BLYP predicts that CaIn4BiSb [Cm] (remark: doubtful: it includes the strain energy of another functional's geometry) has an energy of mixing from CaIn4Bi2 and CaIn4Sb2 in the C2/m structure of 5.543 meV/atom.